Computed values

bare, unpassivated (101) surface of the anatase polymorph of TiO2, surface Ti atom (bonded to 5 O, and to N of the adsorbate; 0.7 Å below the adsorbate-free surface's top heavy atom) beside intact adsorbed NH3, coverage 0.86 per nm²
functional: HSE06 ΔSCF on r2SCAN+rVV10 geometries
remark: less sure for a transition metal in a compound
Ti 2p3/2 relative binding energy (substrate line set to zero): -0.01 eV

bare TiN(100), surface Ti atom (bonded to 5 N, and to Si of the adsorbate; level with the adsorbate-free surface's top heavy atom) beside the adsorbed product of the step SiH4 → SiH3* + H*, coverage 0.86 per nm²
functional: r2SCAN ΔSCF on r2SCAN+rVV10 geometries
remark: its lab check passed, but had no case like this; the program warned about the relaxation's electronic state; the product may have lower forms
Ti 2p3/2 relative binding energy (substrate line set to zero): 0.15 eV
Ti 2p3/2 CLS in the initial-state approximation, relative to the substrate peak: 0.12 eV
final-state relaxation term in BE(Ti 2p3/2) − BE(substrate Ti 2p3/2): 0.03 eV

am-Ta2O5 with a surface OH concentration of 4.7 per nm², Ti atom (in C4H13N2OTi; bonded to O and 2 N, and to 2 O of the surface) of the adsorbed product of the step O-Ti(NMe2)3* + H2O → O-Ti(NMe2)2(OH)* + HNMe2 (earlier: Ti(NMe2)4 binds at O-H and loses NMe2 as HNMe2), coverage 0.79 per nm²
functional: PBEsol ΔSCF on r2SCAN+rVV10 geometries
remark: not checked against measurements; one small patch, and a learned potential made the glass; the surface is metastable, as it has a lower form; the product may have lower forms; less sure for a transition metal in a compound
core-level Ti 2p3/2 binding-energy shift (relative to Ti bonded to 4 N in gaseous Ti(NMe2)4): 0.95 eV

bare Mo(110), Ti atom (bonded to 4 F, and to Mo of the surface) of intact adsorbed TiF4, coverage 0.89 per nm²
functional: PBEsol ΔSCF on r2SCAN+rVV10 geometries
remark: not checked against measurements; less sure for a transition metal in a compound
XPS chemical shift of Ti 2p3/2 vs. Ti bonded to 4 F in TiF4(g) (adsorbate-free surface work function added): -6.82 eV